At the DFT (PBEsol) level, the Ru-doped Σ5 (001) twist grain boundary of fcc Rh (solute coverage 1.38 atoms/nm²) (remark: the same calculation in r2SCAN missed its lab check) shows an energy change on moving the solute from its most stable bulk Rh site to the most stable segregation site (negative if bound) of -0.07 eV.